Calculated properties

When a Co-for-Dy substitution in bixbyite Dy₂O₃ (site 8a, first coordination shell 6 × O, average site–O distance 2.28 Å) is calculated with DFT (r2SCAN), the nearest-neighbour Co–O distance, charge state -1 is 2.18 Å, the Co off-site displacement, q = -1 is 0.10 Å, the nearest-neighbour Co–O distance, charge state -2 is 1.95 Å and the Co off-site displacement, q = -2 is 0.94 Å.